Calculated properties

At the r²SCAN+U level, tetragonal CoGaRhO4 in P4_122 shows a field gradient Vzz (Co) of 0.168 ×10²¹ V/m², a field gradient's asymmetry (Co) of 0.49, a quadrupole coupling size (Co) of 1.70 MHz, a highest NQR line (Co) of 0.356 MHz, a field gradient Vzz (Ga) of -1.56 ×10²¹ V/m² and a field gradient's asymmetry (Ga) of 0.32.